At the hybrid DFT (HSE06) level, monoclinic Cu3Sc3Se4S2 [Cm, monoclinic] shows a bulk modulus of 74 GPa.
According to PET-OMat-S (machine-learned potential), CsMoTeO6 [P312] has a bulk modulus of 47 GPa.
According to PET-OMat-S (machine-learned potential), tetragonal CuNi2Pt4Co [P4mm, tetragonal] has a bulk modulus of 196 GPa.
According to DFT (r2SCAN), tetragonal Mg5SSe4 [I-4, tetragonal] has a bulk modulus of 52 GPa.
According to PET-OMAD-S+D3(BJ) (machine-learned potential), tetragonal AlB2P2As [I-4m2, tetragonal] has a bulk modulus of 126 GPa.
According to PET-MAD-S 1.6 (machine-learned potential), tetragonal Zn2AuPt3 [P4/mmm, tetragonal] has a bulk modulus of 172 GPa.
According to SevenNet-0 (machine-learned potential), monoclinic Zn2Au5 [C2/c, monoclinic] has a bulk modulus of 108 GPa.
According to MACE-MPA-0 (machine-learned potential), Ti6InGaO2 [Amm2] has a bulk modulus of 147 GPa.
At the DFT-PBEsol level, monoclinic Au2Pd8Te [C2/m, monoclinic] shows a bulk modulus of 185 GPa.
According to DFT (r2SCAN), cubic Al2Rh [Fm-3m, cubic] has a bulk modulus of 136 GPa.
According to hybrid DFT (HSE06), cubic LaPo [Fm-3m, cubic] has a bulk modulus of 53 GPa.
At the PET-OMat-S (machine-learned potential) level, RuCuAl [F-43m] shows a bulk modulus of 149 GPa.
According to DFT-PBEsol, monoclinic Sn2Ge3Si [Cm, monoclinic] has a bulk modulus of 60 GPa.
According to DFT-PBEsol, trigonal KCs2I3 [P-3m1, trigonal] has a bulk modulus of 11 GPa.
According to rVV10, monoclinic ReMo4S8Se2 [Cm, monoclinic] has a bulk modulus of 45 GPa.
According to DFT-PBEsol, tetragonal Sc4La2Ge3O2 [I4/mmm, tetragonal] has a bulk modulus of 87 GPa.
According to MACE-MPA-0 (machine-learned potential), Au5Zn2Ga2 [C2/m] has a bulk modulus of 80 GPa.
At the DFT-PBEsol level, monoclinic ZnCu5Au4 [C2/m, monoclinic] shows a bulk modulus of 165 GPa.
At the SevenNet-0 (machine-learned potential) level, hexagonal CrV5 [P63/mmc, hexagonal] shows a bulk modulus of 209 GPa.
According to DFT-PBEsol, trigonal In2CuNiPd [P3m1, trigonal] has a bulk modulus of 121 GPa.
At the DFT-PBEsol level, orthorhombic NbVO4 [Pmma, orthorhombic] shows a bulk modulus of 115 GPa.
At the SevenNet-0 (machine-learned potential) level, Sc6PtS2 [P-62m] shows a bulk modulus of 105 GPa.
At the PET-MAD-S 1.6 (machine-learned potential) level, orthorhombic Ga3As2N [Cmc21, orthorhombic] shows a bulk modulus of 91 GPa.
At the PET-OMat-S (machine-learned potential) level, orthorhombic Cs2As2P [Fmmm, orthorhombic] shows a bulk modulus of 13 GPa.